crystal	symmetry	method	remark	LaCd–YCd mixing energy (Pm-3m endmembers as reference) [meV/atom]
LaY2Cd3	P-3m1	LDA	doubtful: it includes the strain energy of another functional's geometry	26.92